DFT results

Pd₂Al₃ intermetallic [P3̄m1, trigonal], isolated [0001] nanowire with a diameter of 1.25 nm, made, 40 atoms per unit cell, composition Al₂₄Pd₁₆, T = 300 K, transport along the wire axis, projected onto atomic spheres by r2SCAN => relative contribution of under-coordinated atoms to the ballistic conductance 62.0 %
a-HfO₂/a-InGa₃Zn₂O₈ stack, Ga atom (bonded to 3 O at 1.81 to 1.91 Å and 1 Ga at 2.44 Å; 2.2 Å from the defect's centre; 6.6 Å into the amorphous InGa3Zn2O8 from the other interface) at an O vacancy with added 2 H (charge +2; 5.9 Å into the amorphous InGa3Zn2O8 from the interface) in a stack by HSE06 ΔSCF (remark: atoms' shifts narrowly missed their lab check; one small model of the interface; includes a wider rearrangement of the stack; atoms move off their sites; the passivant doesn't stay bonded at the defect) => core-level shift (CLS) of Ga 2p from its mean binding energy inside the pristine (defect-free) amorphous InGa₃Zn₂O₈ -0.27 eV
pristine (0001) facet of α-phase Al₂O₃, C atom (bonded to 3 H and C; C-C 1.52 Å; one of 8 alike) of intact adsorbed Ta(NtBu)(NEt2)3, adsorbate coverage of 0.73 per nm² by r2SCAN ΔSCF on r2SCAN+rVV10 geometries (remark: its lab check passed, but had no case like this; partly dissociated, with a bond stretched by over 18%) => BE(C 1s) relative to E_vac of the surface prior to adsorption (single-line experimental calibration) 289.79 eV
Q³ α-cristobalite SiO₂(101) surface (4.9 SiOH nm⁻²), band of the rock of CH3 bonded to N (mixed with the antisymmetric N-C stretch of CH3 bonded to N; the 3rd highest in wavenumber of 3 such; 6 modes per cell) at the reacting site after the step Ge-O-H* + Hf(NMe2)4 → Ge-O-Hf(NMe2)3* + HNMe2 (earlier: GeCl4 binds at O-H and loses Cl as HCl, then H2O replaces the grafted group's Cl with OH, releasing HCl (three times)), supercell cross-section 1.6 nm² by r2SCAN+rVV10 (remark: not checked against measurements; the product may have lower forms) => surface-normal component of the infrared intensity per cell 2.2 km/mol
clean Pd(111), ordered monolayer of the carboxylic acid C19H38O2 (R-COOH → RCOO* + ½ H2, R = octadecyl), coverage 4.36 molecules nm⁻², 2 per surface cell by r2SCAN+rVV10 on rev-vdW-DF2 geometries (remark: this kind of calculation missed its lab check; r2SCAN+rVV10's magnetism here may be an artefact; such changes were mostly too negative) => work function difference (coated minus uncoated) -1.11 eV
BN [F-43m], vanadium (V, which isn't a vacancy) on B's site, net spin 2 μB at charge 0 and 3 μB at charge -1 by r2SCAN (remark: such barriers missed their lab check, and real ones can be far lower) => classical e⁻ capture barrier (CCD curve crossing, q_initial = 0) 0.06 eV, nonradiative electron capture barrier in the Marcus approximation, charge state 0 before capture 0.06 eV
clean Pt(111), surface Pt atom (bonded to 9 Pt, and to C of the adsorbate; 0.2 Å above the adsorbate-free surface's top heavy atom; one of 2 alike) beside intact adsorbed C2H4, adsorbate coverage of 0.94 per nm² by r2SCAN ΔSCF on r2SCAN+rVV10 geometries => Pt 4f7/2 core-level binding energy relative to EF (calibrated against one experimental peak) 71.42 eV, Pt 4f7/2 BE shift from the substrate signal 0.35 eV, initial-state term of ΔEB(Pt 4f7/2) relative to the substrate line -0.07 eV, final-state (screening) contribution to the Pt 4f7/2 binding energy shift from the substrate line 0.42 eV
Re_3/β-Si₃N₄(101̄0) with surface NH₂ and NH densities of 4.5 and 4.5 nm⁻², respectively, non-reacted adsorption configuration by r2SCAN+rVV10 (remark: this method missed its lab check; may include a change of the surface itself; rests on an intact structure that is metastable against reacting with the surface; the flat form isn't level) => energy of the heaped or upright form relative to the flat-lying form 0.02 eV